DFT results

Al4 B4 Mg1 O16 V3 (space group No. 6) by r2SCAN+DMFT at 600 K -> magnetic ions' share of the states at the poorer edge of the gap by DMFT, taken as 0 if there is no gap or a wide band sets it 16 %
CoCuGa2 (space group Fm-3m) by r2SCAN -> volume 12.4 Å³/atom
In1 N6 Ta3 (space group No. 141) by the learned potential PET-MAD, at its own relaxed structure and not DFT's -> volume in a learned potential, at its own relaxed structure 13.11 Å³ per atom, formation energy in a learned potential, at its own relaxed structures -0.911 eV per atom, energy above rivals in a learned potential, at its own relaxed structures 124 meV per atom
Ca2YFe6P6 (space group I4/mmm) by r2SCAN -> volume 14.4 Å³/atom
Bi1 Fe2 O8 Sb1 (space group No. 44) by r2SCAN+U -> density 6.80 g/cm³
C2 O6 Ti1 (space group No. 122) by r2SCAN+rVV10 -> calculated band gap 3.16 eV
Hf3 Te5 (space group No. 15) by r2SCAN+rVV10 -> volume 28.6 Å³/atom
CaSn(CO3)2 (space group P21/c) by r2SCAN -> energy of formation -1.89 eV/atom
Ba3 Fe1 N4 Ti1 (space group No. 111) by r2SCAN -> largest atomic moment 3.20 μB, magnetisation 0.00 T, size of the spin polarisation at Fermi level 0.00 %, lead of parallel spins over the best other order -23 meV per magnetic atom
CsGaTe2 (space group I-42d) by HSE06 -> energy of formation -0.81 eV/atom
La1 Ni2 Pt3 (space group No. 191) by r2SCAN -> volume 16.8 Å³/atom
Ag1 Li1 N2 S2 Zr2 (space group No. 6), (001) facet by r2SCAN -> surface energy 0.42 J/m2